Simulation summary

formula	symmetry	functional	remark	result	experimental value
Ti10Mn8FeNi	I4/mmm	MACE-MPA-0 (machine-learned potential)	-	elastic tensor component C$_{44}$ 54.40 GPa; Poisson's ratio (Voigt–Reuss–Hill average) 0.314; isotropic aggregate V$_{P}$ 6.306 km s⁻¹; polycrystalline shear wave velocity 3.284 km s⁻¹; Debye temperature from elastic constants 463.0 K	-
Li2NbVS4	P-6m2	SevenNet-0 (machine-learned potential)	-	elastic tensor component C$_{44}$ 23.12 GPa; Poisson's ratio (Voigt–Reuss–Hill average) 0.300; isotropic aggregate V$_{P}$ 5.343 km s⁻¹; polycrystalline shear wave velocity 2.855 km s⁻¹; Debye temperature from elastic constants 382.5 K	-
Ti$_{4}$IrCo	P4/mmm, #123	SevenNet-0 (machine-learned potential)	-	elastic tensor component C$_{44}$ 47.05 GPa; Poisson's ratio (Voigt–Reuss–Hill average) 0.388; isotropic aggregate V$_{P}$ 5.448 km s⁻¹; polycrystalline shear wave velocity 2.327 km s⁻¹; Debye temperature from elastic constants 317.8 K	-
MgHg$_{2}$Zn$_{2}$Se$_{5}$	R3m, #160	DFT-PBEsol	-	elastic tensor component C$_{44}$ 14.78 GPa; Poisson's ratio (Voigt–Reuss–Hill average) 0.355; isotropic aggregate V$_{P}$ 3.538 km s⁻¹; polycrystalline shear wave velocity 1.677 km s⁻¹; Debye temperature from elastic constants 190.5 K	-
CrFe$_{5}$Si$_{2}$	I4/mmm, #139	PET-OMat-S (machine-learned potential)	-	elastic tensor component C$_{44}$ 168.0 GPa; Poisson's ratio (Voigt–Reuss–Hill average) 0.261; isotropic aggregate V$_{P}$ 6.493 km s⁻¹; polycrystalline shear wave velocity 3.693 km s⁻¹; Debye temperature from elastic constants 553.7 K	-
CuHf	Pm$\bar{3}$m, #221	DFT (LDA)	-	elastic tensor component C$_{44}$ 51.90 GPa; maximum atom-resolved spin moment 0.000 μB; Poisson's ratio (Voigt–Reuss–Hill average) 0.401; isotropic aggregate V$_{P}$ 3.942 km s⁻¹; polycrystalline shear wave velocity 1.601 km s⁻¹; Debye temperature from elastic constants 215.1 K	-
ZnIn2GeAs4	I-42m	SG4	-	elastic tensor component C$_{44}$ 39.68 GPa; Poisson's ratio (Voigt–Reuss–Hill average) 0.292; isotropic aggregate V$_{P}$ 4.283 km s⁻¹; polycrystalline shear wave velocity 2.320 km s⁻¹; Debye temperature from elastic constants 263.1 K	-
GaBr$_{2}$I	P6$_{3}$/mmc, #194	DFT-PBEsol	doubtful: it relaxed to a cell whose proportions differ from the given one's by over 8%	elastic tensor component C$_{44}$ -4.18 GPa	-
Au$_{4}$In$_{3}$Sn$_{3}$	P3m1, #156	PET-OMat-S (machine-learned potential)	-	elastic tensor component C$_{44}$ 19.03 GPa; Poisson's ratio (Voigt–Reuss–Hill average) 0.366; isotropic aggregate V$_{P}$ 2.904 km s⁻¹; polycrystalline shear wave velocity 1.335 km s⁻¹; Debye temperature from elastic constants 153.7 K	-
rutile germanium(IV) oxide	P4$_{2}$/mnm, #136	rigid-ion Morse (force field)	-	elastic tensor component C$_{44}$ 168.9 GPa; Poisson's ratio (Voigt–Reuss–Hill average) 0.256; isotropic aggregate V$_{P}$ 9.015 km s⁻¹; polycrystalline shear wave velocity 5.164 km s⁻¹; Debye temperature from elastic constants 809.3 K	C44 161.5 GPa (rutile structure, 298 K), Poisson's ratio 0.26 (tetragonal, isotropic average), longitudinal speed of sound 8.56 km/s (rutile, 293 K, Hill average of single-crystal elastic constants, ultrasonic pulse), transverse speed of sound 4.902 km/s (rutile, 293 K, Hill average of single-crystal elastic constants, ultrasonic pulse), Debye temperature 870 K (tetragonal)
In$_{3}$Al$_{5}$Sb$_{7}$As	R3m, #160	PET-MAD-S 1.6+D3(BJ) (machine-learned potential)	-	elastic tensor component C$_{44}$ 21.03 GPa; Poisson's ratio (Voigt–Reuss–Hill average) 0.295; H$_{V}$ (empirical estimate) 3.651 GPa; isotropic aggregate V$_{P}$ 4.136 km s⁻¹; polycrystalline shear wave velocity 2.232 km s⁻¹; Debye temperature from elastic constants 238.5 K	-
TaMn$_{2}$In	P4/mmm, #123	PET-OMat-S (machine-learned potential)	-	elastic tensor component C$_{44}$ 72.67 GPa; Poisson's ratio (Voigt–Reuss–Hill average) 0.252; isotropic aggregate V$_{P}$ 3.799 km s⁻¹; polycrystalline shear wave velocity 2.188 km s⁻¹; Debye temperature from elastic constants 287.9 K	-
HfFePd$_{6}$	P4/mmm, #123	PET-OMat-S (machine-learned potential)	not the ground state	elastic tensor component C$_{44}$ 100.3 GPa; Poisson's ratio (Voigt–Reuss–Hill average) 0.306; isotropic aggregate V$_{P}$ 4.760 km s⁻¹; polycrystalline shear wave velocity 2.519 km s⁻¹; Debye temperature from elastic constants 336.8 K	-
NdAgIn$_{3}$	I4mm, #107	PET-OMat-S (machine-learned potential)	-	elastic tensor component C$_{44}$ 19.88 GPa; Poisson's ratio (Voigt–Reuss–Hill average) 0.347; isotropic aggregate V$_{P}$ 3.353 km s⁻¹; polycrystalline shear wave velocity 1.624 km s⁻¹; Debye temperature from elastic constants 184.1 K	-
CuAu-ordered copper indium disulfide	P$\bar{4}$m2, #115	DFT-PBEsol	-	elastic tensor component C$_{44}$ 35.53 GPa; Poisson's ratio (Voigt–Reuss–Hill average) 0.345; isotropic aggregate V$_{P}$ 4.796 km s⁻¹; polycrystalline shear wave velocity 2.332 km s⁻¹; Debye temperature from elastic constants 283.6 K	CuInS2 (chalcopyrite, I-42d): Debye temperature 273 K (low-temperature limit, T to 0 K)
In$_{2}$GaBSb$_{4}$	I$\bar{4}$2m, #121	DFT-PBEsol	-	elastic tensor component C$_{44}$ 35.48 GPa; Poisson's ratio (Voigt–Reuss–Hill average) 0.279; H$_{V}$ (empirical estimate) 4.197 GPa; isotropic aggregate V$_{P}$ 3.938 km s⁻¹; polycrystalline shear wave velocity 2.179 km s⁻¹; Debye temperature from elastic constants 237.2 K	-